1. Rb2K3NaF6 in C2: DFT-HSE06 (remark: doubtful: the cell and its end members may not have kept one structure) mixing energy relative to RbNa₂F₃ and RbK₂F₃ in the Immm structure 13.82 meV per atom